Calculated properties

According to MACE-MPA-0 (machine-learned potential), tetragonal BiLu4SbS4 (P4/mmm) (remark: doubtful: it relaxed to a cell whose proportions differ from the given one's by over 8%) has a formation energy of -1.2 eV/atom. At the r2SCAN+rVV10 level, KLiMnCl6 (P312) shows a formation energy of -1.7 eV/atom. According to r2SCAN meta-GGA, tetragonal Ga3PtIr2 (P4/mmm) has a formation energy of -0.4 eV/atom. At the DFT (PBEsol) level, tetragonal Bi2Ca2SrBaO (I4mm) shows a formation energy of -1.6 eV/atom. According to AM05, RbOsF6 (R-3m) (remark: doubtful: it includes the strain energy of another functional's geometry) has a formation energy of -2.1 eV/atom. According to r2SCAN meta-GGA, CaZrSe3 (Pnma) has a formation energy of -1.8 eV/atom. At the r2SCAN meta-GGA level, trigonal Mo2WS2Te4 (P3m1) (remark: doubtful: it includes the strain energy of another functional's geometry) shows a formation energy of -0.4 eV/atom. According to vdW-DF3-opt1, monoclinic ordered PbSnSe0.5Te0.75S0.75 (Pm) (remark: doubtful: it includes the strain energy of another functional's geometry) has a formation energy of -0.4 eV/atom.